DFT results

Within GGA-PBEsol, ZnTe ((001) plane strained biaxially by +1.6%, remaining dimensions unchanged) is found to have a computed band-gap energy of 1.05 eV. As measured, unstrained ZnTe (cubic, F-43m) has a band gap of 2.26 eV (300 K).
CaSrF4 (space group No. 166) (biaxially strained by +3% in the (0001) plane) was studied in B3LYP, where its computed band-gap energy equals 9.17 eV.
Ti3HfO8 (space group No. 12) (-0.8% strain applied along the [001] axis) was studied in r2SCAN+D3(BJ), where its computed band-gap energy equals 2.27 eV.
Hf3WO8 (space group Amm2) was studied in GGA-PBEsol, where its crystallographic density Dx equals 11.16 g/cc, its average nearest-neighbour interatomic distance equals 2.066 Å, its unit cell dimension a equals 3.537 Å, its b equals 7.096 Å, its c-axis length equals 10.05 Å and its W-site bond length averaged over the 4 nearest neighbours equals 2.044 Å.
Ti2PbSrO6 (space group No. 25) was studied in mBJ, where its computed min. direct gap equals 3.534 eV.
ScH2F (space group No. 123) was studied in GGA-PBEsol, where its elastic tensor component C13 equals 8.58 GPa, its elastic tensor component C33 equals 283.8 GPa, its elastic tensor component C44 equals 13.27 GPa, its VRH Poisson's ratio equals 0.300, its polycrystalline longitudinal elastic wave velocity vl equals 7.150 km s⁻¹ and its aggregate shear-wave velocity VS equals 3.819 km s⁻¹.
Within GW (G0W0@PBE), AlSc3N4 (space group No. 65) is found to have a computed band-gap energy of 1.20 eV.
Within LDA, Ni3CoSi8 (space group No. 123) (biaxially strained by +1% in the (001) plane) is found to have a N(E) within ~0.4 eV of EF of 0.224 states/eV per atom.